Computed values

rhombohedral EuSiF6 (R-3m, no. 166) was studied in a learned potential, on slabs that it relaxed and DFT didn't, where its ⟨γ⟩_Wulff (MLIP-relaxed slabs, not DFT-relaxed) equals 0.45 J/m², its Wulff area fraction of the main facet family from slabs relaxed with a machine-learning potential but not with DFT equals 73 %, its equilibrium crystal shape (ECS) flatness (slabs relaxed by ML potential, not DFT) equals 1, its Wulff shape elongation (MLIP-relaxed slabs, no DFT relaxation) equals 1.74 and its Wulff shape sphericity (MLIP-relaxed slabs, no DFT relaxation) equals 0.87. Within a learned potential, on slabs that it relaxed and DFT didn't, cubic RhLaSi (P2_13, no. 198) is found to have a ⟨γ⟩_Wulff (MLIP-relaxed slabs, not DFT-relaxed) of 1.59 J/m², a Wulff area fraction of the main facet family from slabs relaxed with a machine-learning potential but not with DFT of 34 %, an equilibrium crystal shape (ECS) flatness (slabs relaxed by ML potential, not DFT) of 1, a Wulff shape elongation (MLIP-relaxed slabs, no DFT relaxation) of 1 and a Wulff shape sphericity (MLIP-relaxed slabs, no DFT relaxation) of 0.98. Ni12Sn3Te2 (C2/m) was studied in a learned potential, on slabs that it relaxed and DFT didn't, where its ⟨γ⟩_Wulff (MLIP-relaxed slabs, not DFT-relaxed) equals 1.02 J/m², its Wulff area fraction of the main facet family from slabs relaxed with a machine-learning potential but not with DFT equals 57 %, its equilibrium crystal shape (ECS) flatness (slabs relaxed by ML potential, not DFT) equals 3.05, its Wulff shape elongation (MLIP-relaxed slabs, no DFT relaxation) equals 1 and its Wulff shape sphericity (MLIP-relaxed slabs, no DFT relaxation) equals 0.76. Within a learned potential, on slabs that it relaxed and DFT didn't, orthorhombic GaLaSb2 (C222_1, no. 20) is found to have a ⟨γ⟩_Wulff (MLIP-relaxed slabs, not DFT-relaxed) of 0.89 J/m², a Wulff area fraction of the main facet family from slabs relaxed with a machine-learning potential but not with DFT of 35 %, an equilibrium crystal shape (ECS) flatness (slabs relaxed by ML potential, not DFT) of 1.02, a Wulff shape elongation (MLIP-relaxed slabs, no DFT relaxation) of 1.1 and a Wulff shape sphericity (MLIP-relaxed slabs, no DFT relaxation) of 0.95. CuNbS2 (P63mc) (face: (0 0 1)) was studied in a learned potential, on slabs that it relaxed and DFT didn't, where its ⟨γ⟩_Wulff (MLIP-relaxed slabs, not DFT-relaxed) equals 1.45 J/m², its Wulff area fraction of the main facet family from slabs relaxed with a machine-learning potential but not with DFT equals 39 %, its equilibrium crystal shape (ECS) flatness (slabs relaxed by ML potential, not DFT) equals 1.05, its Wulff shape elongation (MLIP-relaxed slabs, no DFT relaxation) equals 1, its Wulff shape sphericity (MLIP-relaxed slabs, no DFT relaxation) equals 0.95 and its relative area of the {001} form in the equilibrium morphology (slabs optimised with a machine-learning force field, not by DFT) equals 17 %. orthorhombic BaF2 (Pnma) was studied in a learned potential, on slabs that it relaxed and DFT didn't, where its ⟨γ⟩_Wulff (MLIP-relaxed slabs, not DFT-relaxed) equals 0.58 J/m², its Wulff area fraction of the main facet family from slabs relaxed with a machine-learning potential but not with DFT equals 32 %, its equilibrium crystal shape (ECS) flatness (slabs relaxed by ML potential, not DFT) equals 1.05, its Wulff shape elongation (MLIP-relaxed slabs, no DFT relaxation) equals 1.02 and its Wulff shape sphericity (MLIP-relaxed slabs, no DFT relaxation) equals 0.94. hexagonal gadolinium oxysulfide (P-3m1, no. 164) was studied in a learned potential, on slabs that it relaxed and DFT didn't, where its ⟨γ⟩_Wulff (MLIP-relaxed slabs, not DFT-relaxed) equals 0.95 J/m², its Wulff area fraction of the main facet family from slabs relaxed with a machine-learning potential but not with DFT equals 89 %, its equilibrium crystal shape (ECS) flatness (slabs relaxed by ML potential, not DFT) equals 1, its Wulff shape elongation (MLIP-relaxed slabs, no DFT relaxation) equals 1.12 and its Wulff shape sphericity (MLIP-relaxed slabs, no DFT relaxation) equals 0.84. Within a learned potential, on slabs that it relaxed and DFT didn't, SmZnPO (P4/nmm) is found to have a ⟨γ⟩_Wulff (MLIP-relaxed slabs, not DFT-relaxed) of 0.93 J/m², a Wulff area fraction of the main facet family from slabs relaxed with a machine-learning potential but not with DFT of 99 %, an equilibrium crystal shape (ECS) flatness (slabs relaxed by ML potential, not DFT) of 1.27, a Wulff shape elongation (MLIP-relaxed slabs, no DFT relaxation) of 1 and a Wulff shape sphericity (MLIP-relaxed slabs, no DFT relaxation) of 0.84. tetragonal strontium diazenide (SrN2) (I4/mmm, no. 139) was studied in a learned potential, on slabs that it relaxed and DFT didn't, where its ⟨γ⟩_Wulff (MLIP-relaxed slabs, not DFT-relaxed) equals 0.64 J/m², its Wulff area fraction of the main facet family from slabs relaxed with a machine-learning potential but not with DFT equals 69 %, its equilibrium crystal shape (ECS) flatness (slabs relaxed by ML potential, not DFT) equals 1, its Wulff shape elongation (MLIP-relaxed slabs, no DFT relaxation) equals 1.19 and its Wulff shape sphericity (MLIP-relaxed slabs, no DFT relaxation) equals 0.81. rhombohedral copper(I) hexafluoroantimonate (CuSbF6) (R-3, no. 148) was studied in a learned potential, on slabs that it relaxed and DFT didn't, where its ⟨γ⟩_Wulff (MLIP-relaxed slabs, not DFT-relaxed) equals 0.13 J/m², its Wulff area fraction of the main facet family from slabs relaxed with a machine-learning potential but not with DFT equals 97 %, its equilibrium crystal shape (ECS) flatness (slabs relaxed by ML potential, not DFT) equals 1, its Wulff shape elongation (MLIP-relaxed slabs, no DFT relaxation) equals 1.07 and its Wulff shape sphericity (MLIP-relaxed slabs, no DFT relaxation) equals 0.81. Within a learned potential, on slabs that it relaxed and DFT didn't, NdAl3C3 (P63/mmc) is found to have a ⟨γ⟩_Wulff (MLIP-relaxed slabs, not DFT-relaxed) of 2.00 J/m², a Wulff area fraction of the main facet family from slabs relaxed with a machine-learning potential but not with DFT of 61 %, an equilibrium crystal shape (ECS) flatness (slabs relaxed by ML potential, not DFT) of 1, a Wulff shape elongation (MLIP-relaxed slabs, no DFT relaxation) of 1.06 and a Wulff shape sphericity (MLIP-relaxed slabs, no DFT relaxation) of 0.93. GdPtP (P-6m2) (face: (0 0 1)) was studied in a learned potential, on slabs that it relaxed and DFT didn't, where its ⟨γ⟩_Wulff (MLIP-relaxed slabs, not DFT-relaxed) equals 1.54 J/m², its Wulff area fraction of the main facet family from slabs relaxed with a machine-learning potential but not with DFT equals 70 %, its equilibrium crystal shape (ECS) flatness (slabs relaxed by ML potential, not DFT) equals 1.11, its Wulff shape elongation (MLIP-relaxed slabs, no DFT relaxation) equals 1, its Wulff shape sphericity (MLIP-relaxed slabs, no DFT relaxation) equals 0.93 and its relative area of the {001} form in the equilibrium morphology (slabs optimised with a machine-learning force field, not by DFT) equals 1 %. NiPdF4 (Cmmm) was studied in a learned potential, on slabs that it relaxed and DFT didn't, where its ⟨γ⟩_Wulff (MLIP-relaxed slabs, not DFT-relaxed) equals 0.76 J/m², its Wulff area fraction of the main facet family from slabs relaxed with a machine-learning potential but not with DFT equals 37 %, its equilibrium crystal shape (ECS) flatness (slabs relaxed by ML potential, not DFT) equals 1.02, its Wulff shape elongation (MLIP-relaxed slabs, no DFT relaxation) equals 1.04 and its Wulff shape sphericity (MLIP-relaxed slabs, no DFT relaxation) equals 0.95. Within a learned potential, on slabs that it relaxed and DFT didn't, PbAl2S4 (I422) is found to have a ⟨γ⟩_Wulff (MLIP-relaxed slabs, not DFT-relaxed) of 0.40 J/m², a Wulff area fraction of the main facet family from slabs relaxed with a machine-learning potential but not with DFT of 45 %, an equilibrium crystal shape (ECS) flatness (slabs relaxed by ML potential, not DFT) of 1, a Wulff shape elongation (MLIP-relaxed slabs, no DFT relaxation) of 2.67 and a Wulff shape sphericity (MLIP-relaxed slabs, no DFT relaxation) of 0.84. Within a learned potential, on slabs that it relaxed and DFT didn't, orthorhombic Al2Ga4La3Sr (Pmmn, no. 59) is found to have a ⟨γ⟩_Wulff (MLIP-relaxed slabs, not DFT-relaxed) of 0.73 J/m², a Wulff area fraction of the main facet family from slabs relaxed with a machine-learning potential but not with DFT of 52 %, an equilibrium crystal shape (ECS) flatness (slabs relaxed by ML potential, not DFT) of 2.42, a Wulff shape elongation (MLIP-relaxed slabs, no DFT relaxation) of 1.03 and a Wulff shape sphericity (MLIP-relaxed slabs, no DFT relaxation) of 0.80. wolframite-type indium tantalate was studied in a learned potential, on slabs that it relaxed and DFT didn't, where its ⟨γ⟩_Wulff (MLIP-relaxed slabs, not DFT-relaxed) equals 1.36 J/m², its Wulff area fraction of the main facet family from slabs relaxed with a machine-learning potential but not with DFT equals 33 %, its equilibrium crystal shape (ECS) flatness (slabs relaxed by ML potential, not DFT) equals 1.19, its Wulff shape elongation (MLIP-relaxed slabs, no DFT relaxation) equals 1.28 and its Wulff shape sphericity (MLIP-relaxed slabs, no DFT relaxation) equals 0.92. Within a learned potential, on slabs that it relaxed and DFT didn't, hexagonal Ni2Lu2I (P6_3/mmc, no. 194) is found to have a ⟨γ⟩_Wulff (MLIP-relaxed slabs, not DFT-relaxed) of 0.76 J/m², a Wulff area fraction of the main facet family from slabs relaxed with a machine-learning potential but not with DFT of 53 %, an equilibrium crystal shape (ECS) flatness (slabs relaxed by ML potential, not DFT) of 2.52, a Wulff shape elongation (MLIP-relaxed slabs, no DFT relaxation) of 1 and a Wulff shape sphericity (MLIP-relaxed slabs, no DFT relaxation) of 0.81. trigonal Al2EuGe2 (P-3m1, no. 164) (face: (0 0 1)) was studied in a learned potential, on slabs that it relaxed and DFT didn't, where its ⟨γ⟩_Wulff (MLIP-relaxed slabs, not DFT-relaxed) equals 0.77 J/m², its Wulff area fraction of the main facet family from slabs relaxed with a machine-learning potential but not with DFT equals 83 %, its equilibrium crystal shape (ECS) flatness (slabs relaxed by ML potential, not DFT) equals 1, its Wulff shape elongation (MLIP-relaxed slabs, no DFT relaxation) equals 1.13, its Wulff shape sphericity (MLIP-relaxed slabs, no DFT relaxation) equals 0.86 and its relative area of the {001} form in the equilibrium morphology (slabs optimised with a machine-learning force field, not by DFT) equals 11 %. Within a learned potential, on slabs that it relaxed and DFT didn't, tetragonal ScLaSb (I4/mmm, no. 139) is found to have a ⟨γ⟩_Wulff (MLIP-relaxed slabs, not DFT-relaxed) of 1.09 J/m², a Wulff area fraction of the main facet family from slabs relaxed with a machine-learning potential but not with DFT of 34 %, an equilibrium crystal shape (ECS) flatness (slabs relaxed by ML potential, not DFT) of 1.24, a Wulff shape elongation (MLIP-relaxed slabs, no DFT relaxation) of 1 and a Wulff shape sphericity (MLIP-relaxed slabs, no DFT relaxation) of 0.94. Tl3TaTeS3 (R3m) was studied in a learned potential, on slabs that it relaxed and DFT didn't, where its ⟨γ⟩_Wulff (MLIP-relaxed slabs, not DFT-relaxed) equals 0.24 J/m², its Wulff area fraction of the main facet family from slabs relaxed with a machine-learning potential but not with DFT equals 51 %, its equilibrium crystal shape (ECS) flatness (slabs relaxed by ML potential, not DFT) equals 1, its Wulff shape elongation (MLIP-relaxed slabs, no DFT relaxation) equals 1.18 and its Wulff shape sphericity (MLIP-relaxed slabs, no DFT relaxation) equals 0.92. orthorhombic potassium tetrafluorocuprate(II) (K2CuF4) (Cmce, no. 64) was studied in a learned potential, on slabs that it relaxed and DFT didn't, where its ⟨γ⟩_Wulff (MLIP-relaxed slabs, not DFT-relaxed) equals 0.32 J/m², its Wulff area fraction of the main facet family from slabs relaxed with a machine-learning potential but not with DFT equals 39 %, its equilibrium crystal shape (ECS) flatness (slabs relaxed by ML potential, not DFT) equals 1.25, its Wulff shape elongation (MLIP-relaxed slabs, no DFT relaxation) equals 1 and its Wulff shape sphericity (MLIP-relaxed slabs, no DFT relaxation) equals 0.84. Within a learned potential, on slabs that it relaxed and DFT didn't, ThCr2Si2-type Cu2BaS2 is found to have a ⟨γ⟩_Wulff (MLIP-relaxed slabs, not DFT-relaxed) of 0.64 J/m², a Wulff area fraction of the main facet family from slabs relaxed with a machine-learning potential but not with DFT of 56 %, an equilibrium crystal shape (ECS) flatness (slabs relaxed by ML potential, not DFT) of 1.06, a Wulff shape elongation (MLIP-relaxed slabs, no DFT relaxation) of 1 and a Wulff shape sphericity (MLIP-relaxed slabs, no DFT relaxation) of 0.93. rosiaite-type calcium metaantimonate was studied in a learned potential, on slabs that it relaxed and DFT didn't, where its ⟨γ⟩_Wulff (MLIP-relaxed slabs, not DFT-relaxed) equals 1.20 J/m², its Wulff area fraction of the main facet family from slabs relaxed with a machine-learning potential but not with DFT equals 84 %, its equilibrium crystal shape (ECS) flatness (slabs relaxed by ML potential, not DFT) equals 1.39, its Wulff shape elongation (MLIP-relaxed slabs, no DFT relaxation) equals 1 and its Wulff shape sphericity (MLIP-relaxed slabs, no DFT relaxation) equals 0.90. Within a learned potential, on slabs that it relaxed and DFT didn't, alpha-neodymium metaborate is found to have a ⟨γ⟩_Wulff (MLIP-relaxed slabs, not DFT-relaxed) of 0.84 J/m², a Wulff area fraction of the main facet family from slabs relaxed with a machine-learning potential but not with DFT of 31 %, an equilibrium crystal shape (ECS) flatness (slabs relaxed by ML potential, not DFT) of 1.25, a Wulff shape elongation (MLIP-relaxed slabs, no DFT relaxation) of 1.45 and a Wulff shape sphericity (MLIP-relaxed slabs, no DFT relaxation) of 0.86.